Simulation summary

LAK on r²SCAN geometries gives an O vacancy holding one H (charge 0; as H on metal; the missing O was bonded to 2 In and 1 Zn; nearest metals In at 1.8 Å, In at 2.0 Å, In at 2.6 Å, Ga at 3.2 Å and Ga at 3.3 Å) in amorphous InGaZnO4 cooled from the melt at 270 K/ps (remark: not checked against measurements; a learned potential made the glass; this form is never the stable one in HSE06) a standard deviation of the whole ESR pattern from In, Ga and H hyperfine splittings of 445.9 mT, a standard deviation of the whole ESR pattern from In, Ga and H hyperfine splittings (without the nucleus that adds most) of 46.2 mT and a participation ratio of the spin (as a share of a cell of about 170 atoms) of 0.037.
LAK on r²SCAN geometries gives an O vacancy (charge +1; the missing O was bonded to 1 In and 2 Ga; nearest metals Ga at 1.5 Å, Ga at 2.5 Å, In at 2.6 Å, In at 3.4 Å and Ga at 3.6 Å) in non-crystalline In-Ga oxide of metal composition In:Ga = 1:5 (remark: not checked against measurements; a learned potential made the glass; this form is never the stable one in HSE06) a standard deviation of the whole ESR pattern from In, Ga and H hyperfine splittings of 136.1 mT, a standard deviation of the whole ESR pattern from In, Ga and H hyperfine splittings (without the nucleus that adds most) of 15.2 mT and a participation ratio of the spin (as a share of a cell of about 180 atoms) of 0.024.